{"compound": "HgSnSe", "space_group": "Cmme", "system": "at 3 GPa", "method": "DFT (PBEsol)", "density of states within about 0.2 eV of the Fermi level [states/eV per atom]": 0.141}
{"compound": "tetragonal NbZr4ScSi4", "space_group": "P4/m", "method": "WC", "density of states within about 0.2 eV of the Fermi level [states/eV per atom]": 0.783}
{"compound": "orthorhombic PdNb5", "space_group": "Cmmm", "method": "DFT (PBEsol)", "density of states within about 0.2 eV of the Fermi level [states/eV per atom]": 0.846}
{"compound": "tetragonal Zn3Cu2Ni", "space_group": "P4/mmm", "method": "r2SCAN+SOC", "density of states within about 0.2 eV of the Fermi level [states/eV per atom]": 0.343}